Calculated properties

Calculations on substitutional Tc (Tc_Si) in silicon (charge 0, spin 1/2, about D2d symmetry) with DD-PBE0 on HSE06 geometries yield a total silicon spin population of 0.14 electrons and a total technetium spin population of 0.86 electrons.